DFT results

SOGGA run on CoMg₂RuSb₂ (C2/c), neutral magnesium-on-cobalt antisite defect, 24-atom cell finished: D(E) averaged from about 0.4 eV below to about 0.4 eV above E_F = 0.568 states/eV per atom, near-E_F spin polarization = -0.65 %, M_tot per cell = 0.437 μB, highest spin moment of any atom = 0.254 μB
r2SCAN run on AuBiSn₂ (R3m), (112̄0) face, 6.4 Å film finished: mean nearest-neighbour (NN) spacing = 2.814 angstrom, film thickness (nucleus to nucleus) = 4.997 angstrom, shortest interatomic distance d_min = 2.733 angstrom
r2SCAN+rVV10 run on Pt4Ag (I4/m), (110) surface, 13.3 Å film finished: surface energy γ = 2.68 J m-2
HSE06 run on Fe₄Ga₄Y₃ (I4̄3m) (remark: doubtful: it includes the strain energy of another functional's geometry) finished: ΔH_f = -0.19 eV atom⁻¹
r2SCAN run on Cl₂O₆Sr (Fdd2) finished: theoretical maximum bandgap in the neighbourhood of the Fermi energy = 5.894 eV, theoretical energy of the lowest unoccupied state relative to the highest occupied state = 5.894 eV
HSEsol run on GeSb3Se6 (P1), Bi substituting for Sb (site 2 of 3), 1 in 9 (remark: doubtful: the cells may differ in a second way, such as a distortion that only some of them made, so their differences needn't come from the stated change) finished: D(E) averaged from about 0.4 eV below to about 0.4 eV above E_F = 0.356 states/eV per atom
optB88-vdW run on Mo₂Si₄TiZr (Pmm2), hafnium at the zirconium position, 1 in 4 finished: D(E) averaged from about 0.4 eV below to about 0.4 eV above E_F = 0.711 states/eV per atom
PBEsol run on Hf3FeCo2 (P-3m1), neutral Co vacancy (site 3 of 3), 36-atom cell finished: D(E) averaged from about 0.4 eV below to about 0.4 eV above E_F = 0.740 states/eV per atom, near-E_F spin polarization = 16.92 %, M_tot per cell = 8.792 μB, highest spin moment of any atom = 0.775 μB
HSE06 run on Cd₇S₂Te₅ (R3m), copper at the cadmium position (site 6 of 7), 1 in 21 finished: theoretical energy of the lowest unoccupied state relative to the highest occupied state = 0.000 eV
PBEsol run on AlGa₂Ni₂ (P3̄m1) finished: ΔH_f = -0.52 eV atom⁻¹
r2SCAN+rVV10 run on CoNi₂ (C2/c) (remark: doubtful: it includes the strain energy of another functional's geometry) finished: ΔH_f = -0.01 eV atom⁻¹
LDA run on Sc₇Y (Fm3̄m) finished: D(E) averaged from about 0.4 eV below to about 0.4 eV above E_F = 1.888 states/eV per atom
r2SCAN run on Rh₆Sc₅Zr (Cmmm), (010) face, 20.2 Å film finished: workfunction = 3.94 eV
vdW-DF3-opt2 run on B2 CuPd (Pm3̄m) finished: D(E) averaged from about 0.4 eV below to about 0.4 eV above E_F = 1.113 states/eV per atom
PBEsol run on Ge₃LaPt (I4mm), (100) face, 9.0 Å film finished: workfunction = 3.93 eV
r2SCAN run on Bi₂In₂Pd₄SbSn (Cm) finished: transverse sound velocity v_t of the polycrystalline aggregate = 1.632 km/s, Debye temperature from elastic constants = 193.5 K